compound & symmetry & theory & result \\
\hline
In₅As₃Se₃ & #25 & HSE06 & E_form -0.48 eV/atom \\
Sr₈Mn₁₅AgSb₁₆ (strontium manganese silver antimonide) & #8 & HSE06 & calculated bandgap energy 0.00 eV \\